Calculated properties

Q: What does RPBE on r²SCAN+rVV10 geometries give for one Ti atom on a free-standing graphene membrane with a F-terminated nanopore made by removing one six-membered ring, with 6 rim atoms bearing one F each (remark: the same calculation in r2SCAN+rVV10 missed its lab check)?
A: The energy relative to the free atom (at the transition state for passing through) is -1.04 eV and the energy relative to an adatom on the pristine sheet (at the transition state for passing through) is 0.08 eV.

Q: What does r²SCAN+rVV10 give for the reaction Hf-O + H2 → Hf-H + H-O of one molecule with one Hf-O bond in HfO$_2$ in non-crystalline form (at one 2.2 Å bond picked as typical, with the attacked Hf bonded to 8 O, and the leaving O to 3 Hf at angles of 103° and 144° to the bond) (remark: this method missed its lab check on reaction energies; a learned potential made the glass; other bonds change too; the search is unsure in glasses with a metal; the attacked bond doesn't fully break)?
A: The free energy of reaction (each gas at 1 bar, 25 °C) is 2.62 eV, the free energy of reaction (each gas at 1 bar, 400 °C) is 3.12 eV and the free energy of reaction (each gas at 1 bar, 900 °C) is 3.80 eV.